Calculated properties

1. C2HgN2Se2 (P21/c, no. 14), uniaxial strain ∥ [010]: -3%, transverse dimensions constant: HSE06+D3 calculated band gap 3.18 eV